tetragonal Ba2 Cu1 In1 O3 S1 (#129) (+4.5% shear strain between [110] and [001]) was studied in DFT-HSE06, where its onset of strong absorption (10 per μm) equals 3.647 eV, its reflectance at 589 nm equals 16.52 %, its refractive index at 589 nm equals 2.364, its extinction coefficient at 589 nm equals 0.103, its refractive index at 193 nm equals 2.468 and its extinction coefficient at 193 nm equals 0.779.
cubic Al1 Cs2 H6 Li1 (#225) was studied in DFT-r2SCAN, where its onset of strong absorption (10 per μm) equals 4.654 eV, its reflectance at 589 nm equals 11.02 %, its refractive index at 589 nm equals 1.994, its extinction coefficient at 589 nm equals 0.000, its refractive index at 193 nm equals 1.743 and its extinction coefficient at 193 nm equals 1.708.
SiC (P3m1) (-2% uniaxial strain along [1-100]) was studied in DFT-PBEsol, where its onset of strong absorption (10 per μm) equals 4.469 eV, its reflectance at 589 nm equals 22.91 %, its refractive index at 589 nm equals 2.837, its extinction coefficient at 589 nm equals 0.000, its refractive index at 193 nm equals 4.000 and its extinction coefficient at 193 nm equals 2.009. As measured, unstrained SiC (α, P63mc) has a refractive index of 2.68.
Within BEEF-vdW, tetragonal InTe (I4/mcm) (+2.4% uniaxial strain along [001], other dimensions held) is found to have an onset of strong absorption (10 per μm) of 1.603 eV, a reflectance at 589 nm of 47.02 %, a refractive index at 589 nm of 4.686, an extinction coefficient at 589 nm of 1.745, a refractive index at 193 nm of 0.815 and an extinction coefficient at 193 nm of 1.926.